Computed values

* cadmium(II) sulfide in #186, B4 structure, fully relaxed (pure) shear in the (0001)[2-1-10] system: r2SCAN meta-GGA shortest Cd-S distance (among the unstrained crystal's neighbours, at the highest stress) 2.53 Å, longest Cd-S distance (among the unstrained crystal's neighbours, at the highest stress) 2.59 Å